Nb4Mo, thin film exposing the (110) face, parent-cubic {310} orientation, thickness of about 10 Å, with replacement of the outermost niobium by nickel / r2SCAN / work function 4.16 eV
Mn2AuN (R-3m), (11-20) surface, 5.7 Å film / PBEsol / work function 4.38 eV
monoclinic CaY3Zr2N6 (100) surface (C2/m), 21.3 Å thick layer / HSE06 / work function 2.34 eV
PtNiAl3 (P3m1), (11-20) surface, 8.2 Å film / r²SCAN+rVV10 / work function 4.88 eV